Computed values

According to rev-vdW-DF2, the band of the skeletal bend at C bonded to Ni and O (mixed with the skeletal bend at Ni bonded to three C and three Ru; 2 modes per cell) at the reacting site after the step Ni(CO)4 → Ni(CO)3* + CO* on uncovered (0001) face of ruthenium (1.0 nm² cell) (remark: not checked against measurements; the product may have lower forms) has an absolute IR intensity A per cell (E-field perpendicular to the surface) of 0.1 km/mol.

According to r²SCAN, the strontium–strontium complex (Sr_{La}–Sr_{La}) in rhombohedral AlLaO3 (in its lowest form at each charge) (remark: rough, as the host's stress is far from linear; depends on the cell's size; not checked against measurements) has a lowest eigenvalue of the elastic dipole tensor in charge state 0 (positive for lattice expansion) of -5.5 eV, a middle principal value of the elastic dipole tensor P_ij at q = 0 (positive = expands the crystal) of 9.6 eV and a largest eigenvalue of the defect force-dipole tensor at charge 0 (positive when the defect expands the lattice) of 15.7 eV.

At the r2SCAN-D4/SMD//B3LYP-D4 level, H3PO4-induced splitting of Si(OSiH3)F2-OSiH3 (SiO2 model cluster) at its Si–O bond under aqueous conditions (no further explicit waters, etchant at 1 mol/L, an alternative to the lowest path found, associative path) (remark: this method missed its lab check) shows a Gibbs energy of activation at 25 °C taken as the largest increase from the reactants or any preceding minimum of 63.2 kJ/mol.

According to r2SCAN+rVV10, the etch step (*N)3SiF + HF(g) + NH3(g) → (*N)2SiF2 + *NH + NH3(g) (HF breaking the Si-N back bond, with NH3 as the proton's relay) on amorphous Si3N4 with 4.3 F and 4.3 NH per nm² (at the Si that starts bonded to F at 1.58, N at 1.73, N at 1.77 and N at 1.80 Å, whose 1.80 Å bond breaks, 1.16 nm² cell) (remark: one patch of a glass that a learned potential made; one site of one small amorphous model; the surface is metastable, as it has a lower form) has a zero-point energy correction to the co-adsorption energy of the two reactant molecules of 0.15 eV.

According to HSE, a Ge vacancy near the interface of pseudomorphic Si on Si0.75Ge0.25(001) (7.5 Å into the Si0.75Ge0.25 from interface 1, at a site bonded to 2 Ge + 2 Si) (remark: one site in one model; includes a wider rearrangement of the stack; this method missed its lab check) has an effective correlation energy U_eff at charge state +1 of 0.17 eV and an effective correlation energy U_eff at charge state 0 of 0.40 eV.

According to ωB97M-V/C-PCM//B3LYP-D4, Si-Ge bond oxidation of the SiGe model cluster SiH2(OH)-GeH3 by aqueous peroxyacetic acid/HF (3 further explicit waters, etchant at 1 mol/L, its parts already together, a second alternative to the lowest path found, multistep oxidation) (remark: this method missed its lab check; ωB97M-V's barriers for Ge and SiGe are far above those from measured etch rates) has a Gibbs energy of activation at 25 °C taken as the largest increase from the reactants or any preceding minimum of 100.8 kJ/mol.

At the ωB97M-V//r2SCAN+rVV10 level, the reaction AlI2* + F* + HI(g) → AlI3* + HF(g) at a top Al atom (originally bonded to 5 F) on (11-20)-oriented α-AlF3 (1.39 nm² cell) (remark: not checked against measurements; a state may be metastable) shows a ligand uptake energy (negative = exothermic) of 1.25 eV.

At the r2SCAN ΔSCF on r2SCAN+rVV10 geometries level, a surface Ti atom (bonded to 5 O, and to N of the adsorbate; 1.6 Å below the adsorbate-free surface's top heavy atom) beside intact adsorbed aniline on hydroxyl-covered anatase TiO2(001) with a terminal OH density of 4.7 × 10¹⁴ cm⁻² (coverage 0.78 per nm²) (remark: the real surface's full reconstruction is left out; less sure for a transition metal in a compound) shows a ΔBE_initial(Ti 2p3/2) vs. substrate peak of -0.24 eV.

At the HSE06 on r2SCAN geometries level, a Zn atom (bonded to 4 O; 3.30 Å from the defect) at an O vacancy (charge +2; the missing O was bonded to 2 Ga and 1 Zn; nearest metals Zn at 2.2 Å, Ga at 2.4 Å, Ga at 2.9 Å, Zn at 3.3 Å and Ga at 3.3 Å) in a-Ga-Zn-O (cation ratio Ga:Zn = 5:1) (remark: such values missed their lab check; a learned potential made the glass; includes a lasting rearrangement of the glass) shows a nuclear quadrupole coupling constant C_Q of ⁶⁷Zn of 34.6 MHz.

At the r2SCAN ΔSCF on r2SCAN+rVV10 geometries level, a C atom (in C6H14N; bonded to 3 H and C; one of 4 alike) of the adsorbed product of the step SiH3(NiPr2) → SiH3* + NiPr2* on uncovered (110) face of tungsten (coverage 0.88 per nm²) (remark: not checked against measurements; the product may have lower forms) shows a work-function-corrected C 1s BE shift (adsorbate-free surface Φ added) relative to C bonded to 3 H and C in gas-phase SiH3(NiPr2) of -0.83 eV, an initial-state component of the C 1s binding-energy shift with respect to C bonded to 3 H and another C in the free SiH3(NiPr2) molecule (vacuum-referenced by adding the adsorbate-free surface's work function) of 1.33 eV and a final-state term of the C 1s CLS (ref. C bound to 3 H and C in SiH3(NiPr2) gas, adsorbate-free surface WF added) of -2.16 eV.

At the LAK on r2SCAN geometries level, a Ga atom (neighbours O at 1.79, 1.84, 1.86 and 1.92 Å; nearest metal Ga at 2.86 Å; 3.55 Å from the defect) at an O vacancy (charge +2; the missing O was bonded to 3 Ga; nearest metals Ga at 2.0 Å, Ga at 2.5 Å, Ga at 3.1 Å, Ga at 3.5 Å and Ga at 3.5 Å) in a-Ga-Zn-O (cation ratio Ga:Zn = 2:1) (remark: such values missed their lab check; a learned potential made the glass; the sign means little, as η is near 1) shows a ⁷¹Ga QCC (C_Q) of -21.0 MHz and a η_Q of 0.95.

At the PBEsol on r2SCAN geometries level, vacancy-mediated yttrium diffusion in tetragonal NTi2 (space group No. 136) (on Ti's site, paired with a vacancy of Ti, rich limits set by the pure elements or spontaneous vacancies, ignoring other compounds) (remark: the same calculation in r2SCAN missed its lab check; diffusion in real samples may be far faster) shows a diffusion activation energy at the equilibrium vacancy concentration under Ti-rich conditions of 6.15 eV and a diffusion activation energy at the equilibrium vacancy concentration under N-rich conditions of 3.94 eV.